ζ-Nb4C3: calculated and measured properties

Lattice constant c: calculated: DFT (PBEsol) 30.41 Å; r2SCAN meta-GGA 30.49 Å; PBE+D3(BJ) 30.38 Å | lab: 30.1 Å (laitakarite type)
Lattice constant a: calculated: r2SCAN meta-GGA 3.152 Å; DFT (PBEsol) 3.121 Å; PBE+D3(BJ) 3.12 Å | lab: 3.14 Å (laitakarite type)